Simulation summary

decomposition of adsorbed CH₃OH to adsorbed CH₃ and adsorbed OH on Si/Ti-terminated Ti₅Si₃(0001) by rev-vdW-DF2 (remark: the program warned about an electronic state) -> C-O bond length in the transition state (breaking bond) 1.85 angstrom, abs(ν_imag) at the TS, rigid slab 531 1/cm, net Bader charge of the adsorbate at the transition state -0.40 e, zero-point vibrational energy correction to the forward reaction barrier -0.16 eV
dissociation HCHO* → CH₂* + O* on the Mo(110) surface precovered with 1.1 toluene molecules per nm², slab cell with a surface area of 1.75 nm² by rev-vdW-DF2 -> C-O bond length in the transition state (breaking bond) 1.90 angstrom, abs(ν_imag) at the TS, rigid slab 487 1/cm, net Bader charge of the adsorbate at the transition state -1.30 e, zero-point vibrational energy correction to the forward reaction barrier -0.06 eV